DFT results

With DFT-HSE06, we obtain for palladium on a lattice site (Pd_{Si}) in diamond cubic Si [Fd-3m] (charge -1, spin 1/2, about C1 symmetry, nucleus: Si with 4 Si at 2.35 to 2.36 Å, 6.0 Å from the atom with the most spin) (remark: not the lowest state that a search found; the ground state is unsure; the isotropic part lacks core polarization) a ²⁹Si Fermi contact term of -29.7 MHz and a ²⁹Si anisotropic hyperfine parameter b (with A∥ = a + 2b) of -3.94 MHz.